Calculations on indium-site aluminum (site 3 of 3) in In7GaAs8 (space group I-4m2) (1 in 14) with SevenNet-l3i5 (machine-learned potential) yield a ΔE_sub of -0.63 eV.

Calculations on Au substituting for Pt (next to 4 Al, 4 Ni and 4 Pt) in Pt4Ni3Al2 (space group C2/m) (1 in 16) with r2SCAN yield a ΔE_sub of 0.82 eV.

Calculations on magnesium-site calcium in MgHg2Zn2Se5 (space group I-4m2) (1 in 5) with HSE06 yield a ΔE_sub of -0.81 eV.

Calculations on S substituting for Se in CdSe (space group Fm-3m) (1 in 27) with r2SCAN+D3(BJ) yield a ΔE_sub of -0.22 eV.

Calculations on silver-site lead (site 2 of 2) in Ag3NbSe2Te2 (space group Cmm2) (1 in 12) with r2SCAN yield a ΔE_sub of 0.93 eV.

With PET-OMAD-S (machine-learned potential), we obtain for silicon-site aluminum (site 1 of 4) in Ge2Si2C (space group Imm2) (1 in 20) a ΔE_sub of 0.56 eV.

Calculations on indium-site germanium (next to 3 Cu and 7 Ni) in Ni5Cu3In4 (space group P2/m) (1 in 8) with r2SCAN yield a ΔE_sub of -0.66 eV.

Calculations on lithium-site platinum in LiNbO2 (space group P6_3/mmc) (1 in 8) with BEEF-vdW yield a ΔE_sub of 5.72 eV.

Calculations on N substituting for O (site 2 of 3) in BaWO4 (space group P21/m) (1 in 16) with r2SCAN yield a ΔE_sub of 4.73 eV.

With r2SCAN+rVV10, we obtain for antimony-site selenium (site 1 of 8) in In3Ga4AlSb8 (space group Pm) (1 in 16) (remark: doubtful: it includes the strain energy of another functional's geometry) a ΔE_sub of -0.19 eV.

With PBEsol, we obtain for arsenic-site antimony in Sc4AsSe3 (space group I4/mmm) (1 in 4) a ΔE_sub of 1.23 eV.

With PBEsol, we obtain for tellurium-site chlorine in MgPd7As2Te2 (space group I4/mmm) (1 in 4) (remark: doubtful) a ΔE_sub of 0.45 eV.

With MACE-MPA-0 (machine-learned potential), we obtain for niobium-site chromium in HfNb2Mo (space group P4/mmm) (1 in 16) a ΔE_sub of 0.53 eV.

With PBEsol, we obtain for manganese-site iron in WMn4Al (space group F-43m) (1 in 16) a ΔE_sub of 0.07 eV.

With HSE06, we obtain for germanium-site boron in chalcopyrite CdGeP2 (1 in 8) (remark: doubtful: it includes the strain energy of another functional's geometry) a ΔE_sub of 1.44 eV.

With r2SCAN, we obtain for a substitutional beryllium impurity in beta-Co (1 in 27) a ΔE_sub of -0.01 eV.

Calculations on tantalum-site niobium in Ta2CSb2 (space group R-3m) (1 in 14) with PET-OMat-S (machine-learned potential) (remark: doubtful: it includes the strain energy of another functional's geometry) yield a ΔE_sub of -0.09 eV.

With r2SCAN, we obtain for a substitutional gallium impurity in hcp Fe (space group P6_3/mmc) (1 in 36) a ΔE_sub of -17.71 eV.

Calculations on selenium-site chlorine in Cu2CdSnS2Se2 (space group Fmm2) (1 in 8) with PBEsol+D3(BJ) (remark: doubtful: it includes the strain energy of another functional's geometry) yield a ΔE_sub of -0.01 eV.

Calculations on Nb substituting for Hf in HfZr3N2 (space group Cmmm) (1 in 4) with HSE06 yield a ΔE_sub of 0.50 eV.

With HSE06, we obtain for platinum-site zinc in NbMo5Pt2 (space group P-4m2) (1 in 8) a ΔE_sub of 0.76 eV.

Calculations on Te substituting for Al (site 1 of 2) in SrAl4O7 (space group C2/c) (1 in 8) with LDA (remark: doubtful: it includes the strain energy of another functional's geometry) yield a ΔE_sub of 8.00 eV.

Calculations on zirconium-site hafnium (site 4 of 4) in Zr4VCN4 (space group Cm) (1 in 12) with PET-OMat-S (machine-learned potential) yield a ΔE_sub of -0.02 eV.

With PBEsol, we obtain for oxygen-site hydrogen (site 1 of 4) in TaVO5 (space group Pnma) (1 in 20) a ΔE_sub of 4.24 eV.

With PET-MAD-S 1.6+D3(BJ) (machine-learned potential), we obtain for gallium-site niobium in β-GaTe (1 in 16) a ΔE_sub of 2.67 eV.

Calculations on gold-site cobalt in L10 AuCu (1 in 16) with PBEsol yield a ΔE_sub of 0.98 eV.

With r2SCAN+rVV10, we obtain for zinc-site vanadium in Hg3ZnTe4 (space group R3m) (1 in 4) (remark: doubtful: it includes the strain energy of another functional's geometry) a ΔE_sub of 0.72 eV.

With optPBE-vdW, we obtain for molybdenum-site gadolinium in beta-MoSi2 (1 in 9) a ΔE_sub of 1.86 eV.

Calculations on Sn substituting for Pb (site 2 of 7) in Pb7S3Se3Te (space group Cm) (1 in 21) with HSE06 (remark: doubtful: it includes the strain energy of another functional's geometry) yield a ΔE_sub of 0.47 eV.

With PET-MAD-S 1.6 (machine-learned potential), we obtain for silicon-site antimony (site 5 of 7) in GeSi15 (space group R3) (1 in 30) a ΔE_sub of 0.44 eV.

Calculations on lead-site aluminum in PbTe3 (space group P4/nmm) (1 in 8) with PBEsol yield a ΔE_sub of 0.05 eV.

Calculations on Ge substituting for Bi in BiTeSe4 (space group P-1) (1 in 6) with MACE-MPA-0 (machine-learned potential) (remark: doubtful: it includes the strain energy of another functional's geometry) yield a ΔE_sub of 0.35 eV.